Calculated properties

r2SCAN shifted to the HSE06 gap gives LaGaF (R-3m) a real part of the refractive index at 589 nm with the electric field perpendicular to c of 4.50 and a refractive index nc at 589 nm of 2.29.
r2SCAN predicts that CsRbGeF6 (P312) has a m*_DOS (electrons) of 0.59 m_0, an effective density of states at the conduction band edge at 300 K of 1.1e+19 cm^-3, an energy of the next conduction band above the lowest one of 2.15 eV, a density-of-states mass md* for holes of 25 m_0, a NV (300 K) of 3.2e+21 cm^-3 and an energy separation between the two highest valence bands of 0.00 eV.